First-principles data

Q: What does transition-state theory on rev-vdW-DF2//r2SCAN+rVV10 give for the reaction [C2H3O2]* + MoCl5 → Cl* + [C2H3O2]MoCl4* at a full inhibitor layer of acetic acid (bound by AcOH → C2H3O2* + ½ H2; 5.6 per nm²) on clean (100)-oriented TiN surface (in-plane cell area 1.78 nm², pressure of the gas 10 Pa) (remark: not checked against measurements; each molecule is taken to wait as the bound ion; from a constrained structure, not a true saddle; its electronic state is in doubt; with estimated vibrations)?
A: The log10 of the reverse rate constant in s⁻¹ (400 °C) is 9.8.

Task: estimate the transition-state theory on r2SCAN+rVV10 result for the reaction RuCp2 → C10H9Ru* + H* (by C-H scission; RuCp2 = bis(cyclopentadienyl)ruthenium) on clean tungsten (110) surface (in-plane cell area 1.13 nm², pressure of the gas 10 Pa) (remark: this method missed its lab check on sticking probabilities; crowded by its periodic images; with estimated vibrations).
Answer: log10 of the reverse rate constant in s⁻¹ (250 °C) 3.4 and log10 of the reaction probability per collision (250 °C) 0.0

Q: What does transition-state theory on r2SCAN+rVV10 give for the reaction RuO4 → RuO3* + O* at a full inhibitor layer of trimethylamine (bound by NMe3 → C3H8N* + ½ H2; 3.2 per nm²) on clean ruthenium (0001) surface (in-plane cell area 1.57 nm², pressure of the gas 10 Pa) (remark: not checked against measurements; from a constrained structure, not a true saddle; with estimated vibrations)?
A: The log10 of the reverse rate constant in s⁻¹ (250 °C) is 9.2 and the log10 of the reaction probability per collision (250 °C) is 0.0.

Task: estimate the transition-state theory on r2SCAN+rVV10 result for the reaction C5HF6O2* + H2 → Hhfac + H* at a full inhibitor layer of hexafluoroacetylacetone (enol) (bound by Hhfac → C5HO2F6* + ½ H2; 2.7 per nm²) on clean copper (111) surface (in-plane cell area 1.48 nm², pressure of the gas 10 Pa) (remark: this method missed its lab check on layers' densities and losses; a lower path may exist).
Answer: log10 of the reverse rate constant in s⁻¹ (250 °C) 6.1 and log10 of the reaction probability per collision (250 °C) -8.3